Calculated properties

| Crystal | System | Method | Remark | Absolute IR intensity A per cell (E-field perpendicular to the surface) [km/mol] |
|---|---|---|---|---|
| (101) surface of α-cristobalite SiO₂ with 4.9 Q³ silanols/nm² | band of the Si-O stretch of OH bonded to Si (mixed with the bend of OH bonded to Si; motion of the slab's own bonds; 3 modes per cell) at the reacting site before the step O-H* + SiMe2(NMe2)2 → O-SiMe(NMe2)2* + CH4, simulation cell of 1.6 nm² | rev-vdW-DF2 | not checked against measurements | 290 |